Computed values

ZrSi₅N₈ [I4̄, no. 82]
functional: PBEsol
remark: doubtful
reciprocal of the direction-averaged inverse hole effective mass: 1.579 m_0

Pb₂HgSn₂Te₅ [P4mm, no. 99], +2% biaxial strain in the (001) plane, other dimensions held
functional: PBEsol
remark: doubtful: the k-mesh, or the interpolation on it, may be too coarse
electronic density of states near the Fermi level (within about 0.2 eV): 0.333 states/eV per atom
strain energy E_s: 8.532 meV per atom
average of the two in-plane principal stresses (tension taken as positive): 2.131 GPa